Within RPBE on r2SCAN+rVV10 geometries, a short-circuited TiN(111)/Al₀.₆₇Sc₀.₃₃N(0001)/TiN(111) capacitor with a wurtzite film and Ti-terminated electrodes (N = 8 cation planes, zigzag-chain ordered alloy, rock-salt TiN electrodes strained to the film, abrupt, single domain, Ru monolayer in place of the first-plane electrode metal at the top interface, polarization pointing away from the bottom interface) (remark: not checked against measurements; the electrode is strained by up to 5.6%) is found to have a ΔSBH_n (top interface, relative to unmodified) of -0.04 eV.

a ferroelectric o-phase (Pca21) Hf₀.₅Zr₀.₅O₂ (111) layer between two grounded Ru (0001) contacts (6 cation planes thick, ordered alloy, hcp Ru strained to fit the film, abrupt single-domain model, polarization relative to cubic fluorite, W replacing the metal in the top electrode's first plane, P pointing toward the top interface) was studied in RPBE on r2SCAN+rVV10 geometries (remark: not checked against measurements; the film became distorted at an interface), where its ΔSBH_n (top interface, relative to unmodified) equals -0.70 eV.